Formula, Symmetry, Case, Functional, Remark, Result
Y5Rh4Ir(001) surface, "P4/mmm, No. 123", "Rh-terminated, with Y, Rh, Y, Rh, Y and Rh beneath", r²SCAN, -, work function φ 4.1 eV
Ba2CuTeO6(111) surface, "P-1, No. 2", "Ba-terminated, with O beneath, from the bulk band edges", HSE, -, ionisation energy 5.4 eV
Bi2NiGaO6(0001) surface, "R3, No. 146", "Ga-terminated, with 3 O beneath, from the bulk band edges", r²SCAN, -, ionisation energy 4.9 eV
tetragonal tungsten disilicide, "I4/mmm, No. 139", dilute Cr solute, r²SCAN, it replaces W, solution energy referenced to the solute chemical potential at saturation 0.27 eV; misfit volume ΔV -4.3 Å³ per solute atom
Mn5Ge2(010) surface, "Ibam, No. 72", "terminated by a half-occupied layer of Mn, with Mn and Ge beneath", r²SCAN, -, displacement of surface manganese atoms away from the middle of the slab 0.10 Å
Ca2GaGeP(100) surface, "P2_1/m, No. 11", "CaP-terminated, with Ca beneath", r2SCAN+rVV10, -, work function φ 3.3 eV
Na2UO2(BO3), "Cmcm, No. 63", "(110) surface plane, O-terminated, with O beneath, from the bulk band edges", HSE, -, ionisation energy 5.6 eV
rosiaite-type calcium metaantimonate, -, N-on-O substitution (NO), r2SCAN with HSE06 band edges, further charges may be stable, photoluminescence linewidth at 300 K for recombination of a valence-band hole with the defect in charge state -1 0.67 eV
Cu2ZnSiSe2S2, C2, N on Se's site, r2SCAN with HSE06 band edges, further charges may be stable, no. of unpaired e⁻ (charge 0) 1; no. of unpaired e⁻ (charge -1) 0.00
Zn2TaN3, "Cmc2_1, No. 36", N antisite on the Zn site (NZn), r2SCAN with HSE06 band edges, -, (+1/+3) CTL above the VBM 0.81 eV; (+1/+3) CTL below the CBM 2.69 eV; (-1/+1) CTL above the VBM 1.71 eV; (-1/+1) CTL below the CBM 1.78 eV; (-2/-1) CTL above the VBM 2.48 eV; (-2/-1) CTL below the CBM 1.02 eV
LiSr2(CN2)Br3, "Fd-3m, No. 227", "Sr antisite on the Li site (SrLi), under the most favorable growth conditions for the defect", r2SCAN with HSE06 band edges, further charges may be stable, ΔE_f(q = +1) with the Fermi energy at the VBM -3.27 eV; ΔE_f(q = 0) with the Fermi energy at the VBM 1.21 eV; ΔE_f(q = -1) with the Fermi energy at the VBM 7.42 eV
Co21GaCrB6, Fm-3m, random alloy, r²SCAN, -, mixing energy -2.1 meV per atom; mixing enthalpy interaction parameter -0.120 eV per shared site; total spin moment per atom 0.86 μB per atom; theoretical density 8.43 g/cm3; relative volume deviation from Vegard's law -0.1 %
wurtzite GaN, P63mc, N on Ga's site, r2SCAN with HSE06 band edges, -, no. of unpaired e⁻ (charge +2) 0.00; no. of unpaired e⁻ (charge +1) 1; no. of unpaired e⁻ (charge 0) 0.00
PrNi, Cmcm, "(110) surface, ending in Pr over Ni", r²SCAN, -, work function φ 2.3 eV
TiS, P63/mmc, "(0001) surface, ending in half a plane of S over Ti", r²SCAN, -, work function φ 5.0 eV
LiErGe, P-62m, "(11-21) surface, ending in Li over Ge and, on the other side, ending in 2 Ge over 2 Er", r²SCAN, -, mean surface energy γ 1.22 J m-2; average tensile surface stress (τ_11 + τ_22)/2 0.0 N/m